Q: What does hybrid DFT (HSE06) give for a neutral arsenic vacancy defect (VAs) in GaAl₂As₂Sb (space group #44) (30-atom supercell)?
A: The computed widest gap near the Fermi level is 0.370 eV and the computed gap between filled and empty levels is 0.000 eV.

Q: What does DFT (PBEsol) give for IrPtGe2 (space group P21/m)?
A: The density of states within about 0.4 eV of the Fermi level is 0.207 states/eV per atom.